Simulation summary

Calculations on silver substituting for tantalum in cubic TaCr$_2$ intermetallic [Fd$\bar{3}$m, cubic] (1/8 substitution) with PET-OMat-S (machine-learned potential) yield a substitutional energy of 2.15 eV.
With r2SCAN, we obtain for a neutral gallium-on-aluminum antisite defect (next to 1 As and 3 P) in orthorhombic Al$_3$GaP$_3$As [Amm2, orthorhombic] (32 atoms per supercell, pure elements as reference) a formation energy of 0.44 eV.
With r2SCAN, we obtain for a (10$\bar{1}$0)-oriented surface of hexagonal Nb$_2$V$_3$Fe intermetallic [P6$_3$/mmc, hexagonal] (4.3 Å thick) a DOS within ~0.2 eV of E$_F$ of 1.069 states/eV per atom.
With WC, we obtain for a (010)-oriented surface of monoclinic Ag$_2$SiTe$_3$ [P2$_1$/c, monoclinic] (10.9 Å thick) a CBM depth below vacuum of 4.13 eV.
Calculations on a (11$\bar{2}$0)-oriented surface of trigonal BaSrPt intermetallic [P3m1, trigonal] (8.8 Å thick) with HSE06 yield a theoretical bandgap energy of 0.00 eV.
With r²SCAN+rVV10, we obtain for RuI3 [R-3] a volume per atom of 31.9 A^3/atom.
With r²SCAN+SOC, we obtain for the (001) surface of CaLa4N4 [I4/m] (5.3 Å film) (remark: doubtful) a WF of 2.39 eV.
Calculations on monoclinic W$_2$GeSi$_3$ [P2$_1$/m, monoclinic] with PBEsol (remark: without LO-TO splitting) yield a top zone-centre optical mode of 419 cm^-1.
With r2SCAN, we obtain for orthorhombic tantalum cobalt boride TaCo$_2$B$_4$ [Immm, orthorhombic] a volume per atom of 8.3 A^3/atom.
Calculations on Sr3Au2Sn3Pb [Cm] with PBEsol yield a bulk elastic modulus of 47 GPa.
Calculations on a neutral nitrogen self-interstitial in orthorhombic calcium indium nitride Ca$_3$InN$_3$ [Cmcm, orthorhombic] (28-site supercell) with HSE06 (remark: doubtful: the result may have an error that comes from the set-up or the analysis) yield a maximum local spin moment of 0.151 Bohr magnetons.
Calculations on a neutral nitrogen vacancy defect (site 3 of 5) in triclinic V$_2$Zr$_5$C$_2$N$_5$ [P1, triclinic] (28 atoms per supercell, pure elements as reference) with PBEsol (remark: doubtful: the cells may differ in a second way, such as a distortion that only some of them made, so their differences needn't come from the stated change) yield a formation energy of 3.30 eV.
Calculations on monoclinic ZrHf$_3$SeTe$_7$ [Cm, monoclinic] with vdW-DF yield a DOS within ~0.4 eV of E$_F$ of 0.256 states/eV per atom.
With HSE06, we obtain for cobalt substituting for copper in stannite-type copper zinc germanium sulfide (1/10 substitution) (remark: doubtful) a theoretical largest E$_g$ near the Fermi energy of 0.928 eV. In experiments on undoped Cu2ZnGeS4 (stannite, I-42m), the band gap is 2.25 eV (300 K, direct).
With HSE06, we obtain for a (100)-oriented surface of tetragonal Ga$_5$As$_4$Sb [I$\bar{4}$m2, tetragonal] (4.1 Å thick) a mean nearest-neighbor separation of 2.422 Å, a film thickness t from the outermost nuclear positions of 3.573 Å and a minimum distance between any two atoms of 2.393 Å.
Calculations on monoclinic Au$_4$Y$_4$SiGe$_3$ [Cm, monoclinic] with r2SCAN yield a bulk elastic modulus of 98 GPa.